Calculated properties

Crystal  System  Method  Remark  Isotropic hyperfine coupling constant of ⁶⁷Zn [MHz]  ⁶⁷Zn anisotropic hyperfine constant b (A∥ = a + 2b) [MHz]
ZnO  nitrogen on the oxygen site paired with copper on the zinc site (N_O–Cu_Zn), charge +3, spin 1/2, about Cs symmetry, nucleus: Zn with 3 O at 1.91 Å, 3.16 Å from the atom with the most spin, mean of 2 alike  DD-PBE0 on HSE06 geometries  may be spin-contaminated; the isotropic part lacks core polarization  3.85  1.47